Simulation summary

Q: What does r2SCAN meta-GGA give for Sn2GeO6 in P21/c?
A: The volume is 11.0 Å³ per atom.

Task: estimate the r²SCAN+rVV10 result for ThTe4(1 0 1) in I422.
Answer: surface energy 0.39 J/m²

Q: What does r²SCAN+rVV10 give for Li2BeGeSe4 in I-4?
A: The calculated band gap is 2.25 eV.

Task: estimate the r2SCAN meta-GGA result for TaPd17Zn7Al7 in F-43m.
Answer: formation energy -0.67 eV per atom

Task: estimate the r2SCAN meta-GGA result for Cs2PbW3O12 in R32.
Answer: volume 16.1 Å³ per atom

Q: What does r2SCAN meta-GGA give for ZnBeS2 in Pmc21?
A: The bulk modulus is 87 GPa.

Task: estimate the r2SCAN meta-GGA result for Y2Cu2In in P4/mbm.
Answer: bulk modulus 78 GPa

Task: estimate the r²SCAN+rVV10 result for TbYB4(10-12) in P6/mmm.
Answer: surface energy 2.03 J/m²

Q: What does DFT (PBEsol) give for Zr3NiPt2In2Te in Imm2?
A: The bulk modulus is 133 GPa.

Q: What does r²SCAN+rVV10 give for HgAl2Te4 in I-4?
A: The net magnetic moment is 0.00 μB per atom.

Task: estimate the DFT (PBEsol) result for TcSb2 in Pnnm.
Answer: calculated band gap 0.00 eV

Q: What does HSE06 hybrid DFT give for Cu2ThZrN2Se2 in Pmma?
A: The calculated band gap is 1.56 eV.

Task: estimate the r2SCAN meta-GGA result for MnFe6Co(10-17) in R-3m.
Answer: surface energy 2.38 J/m²

Task: estimate the RPBE result for Ti2RuAg2(0 0 1) in I4/mmm (slab: large).
Answer: adsorption energy of H by RPBE 0.32 eV, adsorption energy of CO by RPBE -0.04 eV and adsorption energy of H less that of CO by RPBE 0.36 eV

Q: What does HSE06 hybrid DFT give for Mg2InSbO6 in R3?
A: The calculated least direct gap is 4.54 eV and the calculated band gap with spin-orbit coupling is 4.44 eV.

Q: What does r2SCAN meta-GGA give for SbAsO4 in P21/m?
A: The formation energy is -1.37 eV per atom.